First-principles data

ditungsten boride (I4/mcm, No. 140), Y substituting for W, on 1 of 16 sublattice sites
functional: vdW-DF-cx
density of states within about 0.4 eV of the Fermi energy: 0.513 states/eV per atom

calcium thioaluminate (I422, No. 97), Ba substituting for Ca, on 1 of 4 sublattice sites
functional: DFT-HSE06
ΔE_sub: -0.7 eV

MoRuAl (I4mm), (110) surface, 4.2 Å film
functional: HSE12s
remark: doubtful
work function: 4.8 eV

Sc4Pd2AuIn (R-3m), (11-20) surface, 11.8 Å film
functional: DFT-PBEsol
density of states within about 0.2 eV of the Fermi energy: 0.771 states/eV per atom

RuIr2Co, thin film exposing the (100) face, ~8 Å thick ({110} of the parent tetragonal lattice), outermost Ru replaced by Pt
functional: DFT-r2SCAN
remark: doubtful
work function: 5.2 eV

TaRh2Ga (P4/mmm, No. 123)
functional: PET-OMat-S (machine-learned potential)
mean atomic volume: 15 Å³/atom

EuIrAl4Si2 (P4/mmm, No. 123), Sr substituting for Eu, on 1 of 4 sublattice sites
functional: DFT-HSE06
density of states within about 0.4 eV of the Fermi energy: 0.198 states/eV per atom
spin polarization near E_F: 5.02 %
net magnetic moment of the simulation cell (spin only): 20.89 Bohr magnetons
highest spin magnetic moment among all atomic sites: 6.933 Bohr magnetons

scheelite-type lutetium orthovanadate (I41/a, No. 88), Se substituting for O, 12.5% Se-doped
functional: DD-RSH-CAM
theoretical width of the largest electronic gap close to E_F: 3.525 eV
theoretical energy gap between occupied and unoccupied states: 3.525 eV
expt.: undoped LuVO4 (I41/amd): band gap 3.8 eV (single crystal)

BaCaZnIn (F-43m, No. 216), Hf substituting for Ca, on 1 of 8 sublattice sites
functional: DFT-PBEsol
remark: doubtful
ΔE_sub: 1.4 eV

scotlandite (lead sulfite), (010)-oriented surface, 5.3 Å thick film
functional: DFT-PBEsol
theoretical E_g: 3.3 eV

SrNi2Ge (P63/mmc), neutral Ge-on-Ni antisite, 32-atom cell
functional: vdW-DF-cx
density of states within about 0.4 eV of the Fermi energy: 0.601 states/eV per atom

Mn3Fe3Co2Ni4 (P4mm)
functional: PBEsol+DMFT
long-time d-shell moment in the paramagnet (maximum over sites): 2.245 Bohr magnetons
maximum instantaneous local moment of a d shell: 2.826 Bohr magnetons